{"formula": "(110) YPd₂O₄ surface", "sg": "I4₁/a", "xc": "r2SCAN meta-GGA", "surface energy [J/m2]": 1.66}
{"formula": "Cu₂InGaS₄", "sg": "I4̄2m", "xc": "HSE06 hybrid DFT", "theoretical least direct gap [eV]": 1.47}
{"formula": "Sc₄TaRu₅", "sg": "P4/mmm", "xc": "r²SCAN+rVV10", "formation energy [eV/atom]": -0.61}
{"formula": "ZnSb2O4", "sg": "P42/mbc", "xc": "r²SCAN+rVV10", "formation energy [eV/atom]": -1.52}